Within rev-vdW-DF2//r2SCAN+rVV10, the reaction GaCl2* + F* → Ga vacancy + GaFCl2(g) at a top Ga atom (originally bonded to 6 F) on GaF3(01-12) (6-fold coordinated site) (2.01 nm² cell) (remark: not checked against measurements; a state may be metastable) is found to have a desorption energy of the etch product of 2.95 eV. Within HSE06 on r2SCAN geometries, crystalline GaAs (F-43m) containing 6.25 Se_As impurities per hundred As sites (1.4×10²¹ cm⁻³) (periodic array of neutral dopants, at the undoped r2SCAN lattice, no spin-orbit coupling) (remark: not checked against measurements) is found to have an energy of the conduction valley at L relative to the band edge (undoped host) of 0.414 eV and a change on doping in the energy of the conduction valley at L relative to the band edge of 0.081 eV. A surface Ni atom (bonded to 6 Al and 4 Ni, and to C of the adsorbate; level with the adsorbate-free surface's top heavy atom) beside intact adsorbed CO on bare, unpassivated (110) NiAl (coverage 1.08 per nm²) was studied in PBEsol ΔSCF on r2SCAN+rVV10 geometries (remark: its lab check passed, but had no case like this), where its core-level Ni 2p3/2 binding energy (from the Fermi level, calibrated to one measured line) equals 853.64 eV and its core-level Ni 2p3/2 binding-energy shift (relative to the substrate's own line) equals 0.77 eV. Within r²SCAN, o-ZrO2:Si (Pca2₁, 6.25% of cations) with the dopants filling successive neighbouring cation planes stacked along [010] (stress-free, Zr30Si2O64 cell, single domain, axis 1 the long one and 3 along the polarization as counted from fluorite) (remark: not checked against measurements) is found to have an elastic constant C44 of 66 GPa, an elastic constant C55 of 53 GPa and an elastic constant C66 of 89 GPa. Within transition-state theory on ωB97M(2)//PBE0-D3(BJ), the gas-phase reaction GaCl2(OtBu) → GaCl2(OH) + Me2C=CH2 (remark: not checked against measurements) is found to have a log10 of the high-pressure rate constant in s⁻¹ (200 °C) of -11.0, a log10 of the high-pressure rate constant in s⁻¹ (300 °C) of -6.5 and a log10 of the high-pressure rate constant in s⁻¹ (400 °C) of -3.4. Within RPBE//r2SCAN+rVV10, the reaction HfCl4 → HfCl3* + Cl* on disordered RuO2 layer on Ru(0001), with 3.8 OH per nm² (a model of ruthenium's native oxide) (1.57 nm² cell) (remark: r2SCAN+rVV10 missed its lab check on barriers; from a constrained structure, not a true saddle; its electronic state is in doubt; one patch of a glass that a learned potential made) is found to have a transition-state energy (relative to the separated reactants) of 0.27 eV. An O atom (bonded to 4 In; 2.48 Å from the defect) at an O vacancy holding two H (charge +2; as one H on metal and a hydroxyl; the missing O was bonded to 4 In; nearest metals In at 1.9 Å, In at 2.2 Å, In at 2.3 Å, In at 2.3 Å and Zn at 3.5 Å) in amorphous ternary oxide containing indium and zinc in a mole ratio of 1 to 1 was studied in HSE06 on r2SCAN geometries (remark: such values missed their lab check; a learned potential made the glass), where its quadrupole coupling C_Q of ¹⁷O equals -1.95 MHz. gaseous InH2(OMe)⁺ (doublet, cation of: dihydrido(methoxo)indium) was studied in ωB97X-D3(BJ), where its In-H distance (center to ligand) equals 1.667 Å, its In-O distance equals 2.267 Å, its H-In-H angle equals 163 degrees and its H-In-O angle equals 98 degrees. The reaction Zn* + 2 F* + 2 H2(g) → Zn vacancy + ZnH2(g) + 2 HF(g) at a top Zn atom (originally bonded to 5 F) on (110) ZnF2 (1.65 nm² cell) was studied in HSE06-D3(BJ)//r2SCAN+rVV10 (remark: r2SCAN+rVV10 missed its lab check on which materials etch), where its overall reaction energy per atom removed equals 4.38 eV. the reaction TiF* + H* → Ti* + HF* on Si/Ti-terminated C54-TiSi2(131) (axes a < b < c) was studied in optB88-vdW//rev-vdW-DF2 (remark: this method puts whole depositions too far uphill), where its reaction energy (each species adsorbed separately) equals 2.03 eV. A Zn atom (bonded to 4 O; 3.81 Å from the defect) at an O vacancy holding one H (charge -1; as H on metal; the missing O was bonded to 1 Ga and 2 Zn; nearest metals Ga at 1.8 Å, Zn at 2.0 Å, Zn at 2.7 Å, Ga at 3.0 Å and Ga at 3.3 Å) in melt-quenched amorphous InGaZnO4 (quench rate 3 K/ps) was studied in LAK on r2SCAN geometries (remark: such values missed their lab check; a learned potential made the glass; metals trap two of the electrons, and in HSE06 such forms are almost never as stable as charge +1; includes a lasting rearrangement of the glass), where its quadrupole coupling C_Q of ⁶⁷Zn equals 30.5 MHz. Pca2₁ ZrO2 with In on 12.5% and Ta on 12.5% of the cation sites (stress-free, one quasi-random Zr24In4Ta4O64 cell, uniform polarization reversal through the tetragonal structure) was studied in HSE06 on r2SCAN+rVV10 geometries, where its computed band gap (at the transition state) equals 5.3 eV.